Computed values

With PBEsol+D3(BJ), we obtain for wurtzite InSb ([0001]–[1-100] shear strain: +1.5%) a lowest optical phonon at the zone centre (negative if imaginary) of 23.16 cm⁻¹. With BEEF-vdW, we obtain for Ta5WCN5 [P3m1] a volume of 11.0 Å³/atom. Calculations on MgC2 [No. 136] with LDA yield a lowest optical phonon at the zone centre (negative if imaginary) of -111.1 cm⁻¹, a mean electronic relative permittivity of 4.348, a long-wavelength refractive index (mean over directions) of 2.085 and a birefringence (extraordinary less ordinary index) of -0.168. With LDA, we obtain for TiAl5 [No. 12] (at the lattice parameters of NiAl5) a density of states within about 0.2 eV of the Fermi level of 0.699 states/eV per atom.